When the (110) face of Pt2Ni8Ga [C2/m] (10.4 Å thick film) is calculated with r2SCAN, the surface energy γ is 2.4 J/m². We ran r2SCAN on the (100) face of Mn2ZrWO8 [Cmmm] (9.7 Å thick film) (remark: not the ground state) and found that its surface energy γ is 1.4 J/m². When the (100) face of SrRh2Bi2 [P21/m] (9.6 Å thick film) is calculated with HSE06 (remark: doubtful: it includes the strain energy of another functional's geometry), the surface energy γ is 0.7 J/m². When the (10-10) surface of Ca6Pd2Ge [P-62m] (20.1 Å film) is calculated with HSE06 (remark: doubtful: it includes the strain energy of another functional's geometry), the surface energy γ is 0.6 J/m². When the (110) face of Mg4La2AuAg [Amm2] (8.0 Å thick film) is calculated with HSE06 (remark: doubtful: it includes the strain energy of another functional's geometry), the surface energy γ is 1.1 J/m². We ran PBEsol on the (100) face of Ag4Zn5 [I4/mmm] (4.1 Å thick film) and found that its surface energy γ is 1.2 J/m². We ran HSE06 on the (11-20) surface of CoPt2Cu2 [R3m] (8.0 Å film) (remark: doubtful: it includes the strain energy of another functional's geometry) and found that its surface energy γ is 1.8 J/m². When the (101) face of Zr4IrPt [P4/mcc] (6.3 Å thick film) is calculated with PBEsol, the surface energy γ is 2.0 J/m². We ran SevenNet-l3i5 (machine-learned potential) on the (110) surface of Fe3Al2B2 [Cmmm] (8.5 Å film) and found that its surface energy γ is 2.8 J/m². When the (001) surface of Hf2Pt3 [I4/mmm] (21.8 Å film) is calculated with N12 (remark: doubtful: it includes the strain energy of another functional's geometry), the surface energy γ is 2.2 J/m². We ran r2SCAN on the (001) surface of ScGe [Pnma] (10.8 Å film) and found that its surface energy γ is 1.7 J/m². We ran SevenNet-l3i5 (machine-learned potential) on the (010) surface of OsBiSe [P21/c] (12.8 Å film) and found that its surface energy γ is 0.7 J/m². When the (11-20) face of Sc4SnBiN2 [P-6m2] (8.3 Å thick film) is calculated with LDA (remark: doubtful: it includes the strain energy of another functional's geometry), the surface energy γ is 1.5 J/m². We ran r2SCAN on the (010) surface of Ag2HgGeSeTe3 [Cm] (8.9 Å film) and found that its surface energy γ is 0.3 J/m². When the (001) face of FrRb2TaTe4 [I-42m] (9.2 Å thick film) is calculated with r2SCAN, the surface energy γ is 0.1 J/m². When the (110) surface of ScPd2Pb [Fm-3m] (7.0 Å film) is calculated with MACE-MPA-0 (machine-learned potential), the surface energy γ is 0.8 J/m².